First-principles data

| Formula | Space group | System | Functional | Remark | E_f [eV atom⁻¹] |
|---|---|---|---|---|---|
| Pd2Pt2Ni3 | Cmmm | - | MACE-MPA-0 (machine-learned potential) | - | 0.05 |
| ZnLiSeH | R-3m, #166 | - | PBEsol+D3(BJ) | doubtful: it includes the strain energy of another functional's geometry | -0.53 |
| ordered Ga2.5Al0.5NSb2 | P3m1, #156 | - | HSE06 hybrid DFT | doubtful: it includes the strain energy of another functional's geometry | 0.13 |
| Ga4ScZr | P6/mmm, #191 | - | r²SCAN+SOC | - | -0.58 |
| Sn2NbS6 | C2/m, #12 | - | DFT-LDA | doubtful: it includes the strain energy of another functional's geometry | -0.68 |
| scandium disilicide (ScSi2) | Cmcm, #63 | - | DFT (PBEsol) | - | -0.63 |
| Zn4BeSe5 | I-4, #82 | - | HSE06 hybrid DFT | - | -0.87 |
| TaSn2ScO6 | P4/mmm, #123 | - | r2SCAN meta-GGA | - | -2.41 |
| AuCo2Lu2YMg3 | Amm2, #38 | - | TM | doubtful: it includes the strain energy of another functional's geometry | -0.18 |
| AlCu6Ge | P4/mmm, #123 | - | r²SCAN+rVV10 | - | -0.08 |
| Ga4NAs2Bi | R3m, #160 | - | r2SCAN meta-GGA | - | -0.06 |
| IrLaMgGe2 | C2, #5 | - | r²SCAN+SOC | doubtful: it includes the strain energy of another functional's geometry | -0.71 |
| In3NAsSb | Cm, #8 | Cm-ordered, unlike-pair fraction 67% | HSE06 hybrid DFT | doubtful: it includes the strain energy of another functional's geometry | 0.07 |
| ordered InTe0.25S0.75 | C2/m, #12 | Cm-ordered, unlike-pair fraction 50% | DFT (PBEsol) | doubtful: it relaxed to a cell whose proportions differ from the given one's by over 8% | -0.45 |
| CsHSb2MoO9 | P21/c | - | WC | doubtful: it includes the strain energy of another functional's geometry | -1.54 |
| AlMo4Ti5 | P4/mmm, #123 | - | HSE06 hybrid DFT | - | -0.11 |